Calculated properties

Calculations on the NiAs-type CoS (10$\bar{1}$0) surface [P6$_{3}$/mmc] (8.6 Å film) with rev-vdW-DF2 (remark: doubtful: it includes the strain energy of another functional's geometry) yield a surface energy γ of 0.83 J m⁻².

Calculations on a neutral missing Si atom (v$_\text{Si}$) (site 6 of 10) in SnSi$_{5}$ [P1] (36-atom cell, Sn-rich) with r2SCAN meta-GGA (remark: doubtful) yield a ΔE$_{f}$ of 2.05 eV.

With DFT (PBEsol), we obtain for Ba$_{2}$NiSbO$_{6}$ [I4/mmm] (remark: doubtful: the average over energy may be far from the value at the Fermi level itself, and can even change the other way) a DOS near E$_{F}$ (about ±0.4 eV) of 0.398 states/eV per atom.

Calculations on a neutral missing Pd atom (v$_\text{Pd}$) in LaPdAuAg [R3m] (32-atom cell) with r²SCAN+SOC yield a DOS near E$_{F}$ (about ±0.4 eV) of 0.408 states/eV per atom.